Task: estimate the r²SCAN result for CaV2O6 [C2/m] (+1.2% biaxial strain in the (001) plane).
Answer: volume 14 Å³/atom

Task: estimate the HSE06 result for MgAl<sub>2</sub>GeO<sub>6</sub> [R3].
Answer: computed band gap 6.5 eV